DFT results

Crystal & Symmetry & Functional & Result \\
\hline
Cs$_{2}$Na(CO$_{3}$)F & C2 & HSE06 & calculated least direct gap 5.48 eV \\
LiPbCl$_{3}$ & R3c & HSE06 & calculated least direct gap 5.20 eV; calculated band gap with spin-orbit coupling 4.27 eV \\
Sr$_{3}$(AsO$_{4}$)$_{2}$ & R-3m & HSE06 & calculated least direct gap 6.25 eV; density 4.93 g/cm³; energy above competing phases -131 meV/atom \\
SrSeO4 & I41/a & HSE06 & calculated least direct gap 5.95 eV \\
SiI2Br & C2/m & HSE06 & calculated least direct gap 4.11 eV \\
HBO2 & P21/c & HSE06 & calculated least direct gap 8.55 eV \\
Na$_{4}$CdP$_{2}$ & R-3m & HSE06 & calculated least direct gap 1.58 eV; calculated band gap with spin-orbit coupling 1.41 eV \\
GdV$_{2}$O$_{4}$ & I4$_{1}$/amd & HSE06 & calculated least direct gap 1.23 eV; calculated band gap with spin-orbit coupling 1.12 eV \\
YScO$_{2}$(O$_{2}$) & Cm & HSE06 & calculated least direct gap 5.62 eV \\
GeMoO4 & C2/m & r2SCAN0 & calculated least direct gap 2.87 eV; density 6.46 g/cm³ \\
Rb$_{2}$NaAsF$_{6}$ & Fm-3m & HSE06 & calculated least direct gap 6.09 eV \\
Li$_{2}$FeTiO$_{4}$ & Cm & HSE06 & calculated least direct gap 2.05 eV; density 4.11 g/cm³ \\